Q: What does r²SCAN give for Zn4La5Ba (No. 123)?
A: The orbital-resolved DOS at EF for Ba 5d (eV⁻¹ per Ba atom) is 0.82, the orbital-resolved DOS at EF for La 5d (eV⁻¹ per La atom) is 1.27, the orbital-resolved DOS at EF for La 4f (eV⁻¹ per La atom) is 0.12 and the orbital-resolved DOS at EF for Zn 3d (eV⁻¹ per Zn atom) is 0.016.